Calculated properties

With DFT-HSE06, we obtain for CeTiO3Br (C2/m) a calculated band gap of 2.6 eV.
Calculations on PdCu6Sn (P-6m2) with DFT-r2SCAN yield a plasma frequency of 5.69 eV, a rms Fermi velocity of 7.63 ×10⁵ m/s, a resistivity times mean free path of 12.1 ×10⁻¹⁶ Ω m², a lowest plasma frequency of 5.24 eV, a highest plasma frequency of 6.49 eV and a resistivity times mean free path along best axis of 9.57 ×10⁻¹⁶ Ω m².
With DFT-r2SCAN, we obtain for Cu4Zn8In (I4/mmm) an energy of formation of 0.0 eV per atom.
Calculations on Sr2Au6AlSi (R-3m) with DFT-r2SCAN yield a shear modulus of 22.1 GPa, a Young's modulus of 60.9 GPa, a Poisson ratio of 0.38, a density of 10.3 g/cm³, a hydrostatic bulk modulus of 83.3 GPa and a universal anisotropy index of 0.83.
With DFT-r2SCAN, we obtain for SrMg2TcN4 (Pmn21) a volume of 15 Å³ per atom.
Calculations on ZrCoPtZn (F-43m) with DFT-r2SCAN yield a states at the Fermi level per eV per atom of its element (Zr 4d) of 0.51, a states at the Fermi level per eV per atom of its element (Co 3d) of 0.22, a states at the Fermi level per eV per atom of its element (Pt 5d) of 0.15 and a states at the Fermi level per eV per atom of its element (Zn 3d) of 0.008.
With DFT-r2SCAN, we obtain for β-Zr2N2S a distance to the next valence band of 0.70 eV.
With r2SCAN shifted to the HSE06 gap, we obtain for LiSr2B5O10 (P2_1/m) an onset of direct absorption at 1 per μm of 7.61 eV, a calculated onset above band gap of 0.59 eV, an onset of direct absorption at 10 per μm of 8.28 eV, a direct absorption at 589 nm of 0.00 per μm and an efficiency of an ideal solar cell 0.5 μm thick by direct absorption of 0.0 %.
Calculations on Ti3FeCu2Al3 (P-62m) with DFT-r2SCAN yield an electrons per atom (filled shells, Ti 3d) of 3.0, a band centre from the Fermi level (filled shells, Ti 3d) of -1.86 eV, an electrons per atom (filled shells, Fe 3d) of 7.0, a band centre from the Fermi level (filled shells, Fe 3d) of -2.23 eV, an electrons per atom (filled shells, Cu 3d) of 9.7 and a band centre from the Fermi level (filled shells, Cu 3d) of -3.45 eV.
Calculations on CsIrP (P4/nmm) with r2SCAN+rVV10 yield a states at Fermi level with spin-orbit coupling of 0.35 per eV per atom.
With r2SCAN+rVV10, we obtain for K2TeSe3 (P2_1/c) a bulk over shear modulus of 2.17, a longitudinal sound speed of 2.46 km/s, a transverse sound speed of 1.31 km/s, a mean sound speed of 1.46 km/s, a Debye temperature of 134 K and a minimum lattice thermal conductivity of 0.27 W/(m K).
With r2SCAN+rVV10, we obtain for C11H9N3O (P-1) a mean electron mass of 16.00 electron masses.
Calculations on Ce2PrPm3N6 (C2/m) with DFT-HSE06 (remark: 4f moments left out) yield a sizes of the largest moments within atomic spheres (Ce) of 0.74 μB.
Calculations on CdCoF6 (R-3) with r2SCAN+U shifted to the HSE06 gap yield an onset of direct absorption at 1 per μm of 3.79 eV, a calculated onset above band gap of 0.11 eV, an onset of direct absorption at 10 per μm of 4.31 eV, a direct absorption at 589 nm of 0.00 per μm and an efficiency of an ideal solar cell 0.5 μm thick by direct absorption of 0.2 %.
With DFT-r2SCAN, we obtain for Ba2CuO2F2 (I4/mmm) a volume of 17 Å³ per atom.
With r2SCAN+U, we obtain for chromium(II) chloride (CrCl2) (Pnnm) a calculated band gap of 1.9 eV.